DFT (r2SCAN) gives Cr migration by the interstitial mechanism in Hf (space group P63/mmc) (remark: not checked against measurements) a solution energy at the highest saddle point, relative to bulk Cr of 3.12 eV.

RPBE on r2SCAN geometries predicts that In_{i} diffusion in titanium diboride (TiB2) (space group P6/mmm) (remark: not checked against measurements; may not be converged with the cell's size) has a solution energy at the highest saddle point, relative to bulk In of 16.82 eV.

DFT (r2SCAN) gives Mg_{i} diffusion in moly disilicide (MoSi2) (space group I4/mmm) (remark: not checked against measurements; may not be converged with the cell's size) a solution energy at the highest saddle point, relative to bulk Mg of 7.76 eV.

PBEsol on r2SCAN geometries gives Fe_{i} diffusion in hafnium diboride (HfB2) (space group P6/mmm) (remark: not checked against measurements; may not be converged with the cell's size; a moment differs between the k-meshes; a structure wasn't relaxed in its final electronic state) a solution energy at the highest saddle point, relative to bulk Fe of 8.92 eV.

RPBE on r2SCAN geometries gives Rh_{i} diffusion in tantalum metal (Ta) (space group P42/mnm) (remark: not checked against measurements) a solution energy at the highest saddle point, relative to bulk Rh of 2.90 eV.